Simulation summary

monoclinic strontium selenite (SrSeO3) (P21/c), H at an interstitial site (H(i)), growth conditions giving the lowest defect formation energy by r2SCAN+rVV10 with HSE06 band edges (remark: further charges may be stable) => defect formation energy at the valence band maximum (q = +1) -1.44 eV, defect formation energy at the valence band maximum (q = 0) 1.88 eV, defect formation energy at the valence band maximum (q = -1) 5.18 eV
cubic hafnium oxysulfide (HfOS) (P213), O interstitial (O(i)), growth conditions giving the lowest defect formation energy by r2SCAN with HSE06 band edges => defect formation energy at the valence band maximum (q = +2) 1.95 eV, defect formation energy at the valence band maximum (q = +1) 2.41 eV, defect formation energy at the valence band maximum (q = 0) 2.93 eV, defect formation energy at the valence band maximum (q = -1) 6.20 eV, defect formation energy at the valence band maximum (q = -2) 8.77 eV
monoclinic tungstia (WO3) (P21/c), H at an interstitial site (H(i)), growth conditions giving the lowest defect formation energy by r2SCAN with HSE06 band edges => defect formation energy at the valence band maximum (q = +1) -2.52 eV, defect formation energy at the valence band maximum (q = 0) 0.56 eV
Ge3SeS2 (P21/m), Se on Ge's site, site 2e at 0.34 0.25 0.83, in the growth that favours it most by r2SCAN+rVV10 with HSE06 band edges (remark: further charges may be stable) => defect formation energy at the valence band maximum (q = 0) 1.68 eV, defect formation energy at the valence band maximum (q = -2) 2.16 eV